First-principles data

Q: What does r2SCAN+D3(BJ) give for a Br dopant on a S site (site 1 of 3) in wurtzite-stannite copper cadmium tin sulphide (1 in every 16 substituted)?
A: The calculated maximum bandgap in the neighbourhood of the Fermi energy is 0.574 eV and the calculated energy separation between the highest filled and lowest empty states is 0.000 eV.
Measurements on undoped Cu2CdSnS4 (stannite, I-42m) find a band gap of 1.29 eV (direct).

Task: estimate the r2SCAN+SOC result for AlCa₂GeP [P-1, No. 2].
Answer: calculated maximum bandgap in the neighbourhood of the Fermi energy 0.257 eV and calculated energy separation between the highest filled and lowest empty states 0.257 eV

Task: estimate the DFT-PBEsol result for a Cd dopant on a Na site in CsNa₂S₄Ta [I-42m, No. 121] (1 in every 8 substituted).
Answer: calculated maximum bandgap in the neighbourhood of the Fermi energy 1.998 eV and calculated energy separation between the highest filled and lowest empty states 0.000 eV

Task: estimate the hybrid DFT (HSE06) result for Pb₃Se₂Sn₃Te₄ [C2/m, No. 12].
Answer: calculated maximum bandgap in the neighbourhood of the Fermi energy 0.450 eV and calculated energy separation between the highest filled and lowest empty states 0.450 eV

Task: estimate the DFT (r2SCAN) result for a S dopant on a Se site in Au₃FrSe₂ [P-3m1, No. 164] (1 in every 12 substituted).
Answer: calculated maximum bandgap in the neighbourhood of the Fermi energy 2.370 eV and calculated energy separation between the highest filled and lowest empty states 2.370 eV

Task: estimate the vdW-DF-cx result for N₄Si₂Sn [Cc, No. 9].
Answer: calculated maximum bandgap in the neighbourhood of the Fermi energy 2.321 eV and calculated energy separation between the highest filled and lowest empty states 2.321 eV

Q: What does hybrid DFT (HSE06) give for Cu substituting for Ca in CaMnF6 [R-3] (1 in 4) (remark: doubtful)?
A: The calculated maximum bandgap in the neighbourhood of the Fermi energy is 3.598 eV.

Task: estimate the DFT-PBEsol result for Ge₇SSe₅Te [Cm, No. 8].
Answer: calculated maximum bandgap in the neighbourhood of the Fermi energy 0.227 eV and calculated energy separation between the highest filled and lowest empty states 0.227 eV

Q: What does revTPSS give for a neutral Te vacancy (site 4 of 6) in Cd₅HgMg₂Te₈ [Cm, No. 8] (32-atom host supercell)?
A: The calculated maximum bandgap in the neighbourhood of the Fermi energy is 0.839 eV and the calculated energy separation between the highest filled and lowest empty states is 0.839 eV.

Task: estimate the hybrid DFT (HSE06) result for F substituting for O (next to 2 Al and 1 As) in AlAsO4 [Cmmm] (1 in 32).
Answer: calculated maximum bandgap in the neighbourhood of the Fermi energy 2.619 eV and calculated energy separation between the highest filled and lowest empty states 0.000 eV

Q: What does HISS give for Sn substituting for Si in ZnIn6SiN8 [P-42m] (1 in 4)?
A: The calculated maximum bandgap in the neighbourhood of the Fermi energy is 1.506 eV and the calculated energy separation between the highest filled and lowest empty states is 1.506 eV.

Task: estimate the DD-r2SCANH result for a neutral Br vacancy in BrF₂GeTl [P-1, No. 2] (30-atom host supercell) (remark: doubtful).
Answer: calculated maximum bandgap in the neighbourhood of the Fermi energy 2.300 eV